Task: estimate the PBEsol on HSE06 geometries result for a Ga_Al-V_Al pair in θ-Al2O3 (C2/m, monoclinic) (charge -2, spin 1/2, on the Al site with 4 O at a mean 1.77 Å and the Al site with 4 O at a mean 1.77 Å, about C1 symmetry, nucleus: Al with 6 O at 1.85 to 2.02 Å, 1.9 Å from the atom with the most spin) (remark: the isotropic part lacks core polarization).
Answer: isotropic ²⁷Al hyperfine coupling a -22.1 MHz and axial ²⁷Al hyperfine coupling b (A∥ = a + 2b) 0.94 MHz